tetragonal CsLuO$_2$ (space group P4/nmm, tetragonal) | r2SCAN+rVV10 | average volume per atom 20.4 Å³/atom
monoclinic BC$_2$N (space group Pm, monoclinic) | DD-r2SCANH | bandgap difference (lowest direct − fundamental, DD-r2SCANH) 0.55 eV
rhombohedral Nb$_2$Co$_2$GaSb (space group R3m, rhombohedral) | GLLB-SC | computed offset of the lowest direct bandgap above the fundamental bandgap with the GLLB-SC functional 0.00 eV
cubic VF$_2$ (space group Pa$\bar{3}$, cubic) | r2SCAN+U+rVV10 | degree of spin polarisation of a current flowing in the best direction 0.0 % | largest altermagnetic band splitting 0.00 eV | mean altermagnetic spin-splitting energy ⟨ΔE⟩ 0.000 eV | altermagnetic (AM) stabilisation energy ΔE = min(E$_{non}$-AM) − min(E$_{AM}$) -0.6 meV per magnetic atom
tetragonal TiCl$_2$F (space group I4$_1$md, tetragonal) | r2SCAN+U+rVV10 | ΔE$_f$ -2.48 eV atom⁻¹
CsCu2F7 (space group P4/mmm) | DFT (r2SCAN) | computed bandgap energy 1.45 eV
Li2AlCrO4 (space group P2/m) | r2SCAN+U | ΔE$_f$ -2.72 eV atom⁻¹
cubic RhTiTe (space group F$\bar{4}$3m, cubic) | DFT-PBE | highest magnetic moment on any atom 0.77 μB | magnetization 0.19 T | spin polarization ratio at the Fermi energy (absolute value) 90 % | energy by which FM order is favored over the best competing order 62 meV per magnetic atom
tetragonal EuCuP (space group I4$_1$md, tetragonal) | DFT (r2SCAN) | bulk modulus K 82 GPa
tetragonal LaLuBi (space group I4/mmm, tetragonal) | r2SCAN+rVV10 | density ρ 9.28 g/cm³ | formation energy ΔE$_{cp}$ relative to the most competing phases 81 meV per atom | atomization energy per atom 4.58 eV atom⁻¹ | total density of states (TDOS) at E$_F$ 0.89 per eV per atom
orthorhombic KSbTeO$_6$ (space group Imma, orthorhombic) | DFT (r2SCAN) | average volume per atom 14.5 Å³/atom
rhombohedral MgGe(BO$_3$)$_2$ (space group R$\bar{3}$, rhombohedral) | DFT-PBE | ΔE$_f$ -2.25 eV atom⁻¹